Simulation summary

Compound  Space group  System  Method  Remark  Result
PtCoCu₂Al₄  I4/mmm  -  HSE06  -  density of states N(E) averaged over approximately E_F ± 0.4 eV 0.288 states/eV per atom
HfTi₅N₆  P4/mmm  C on the N site (CN) (site 3 of 4), 1 out of 24  r2SCAN+rVV10  doubtful  substitution energy 1.6 eV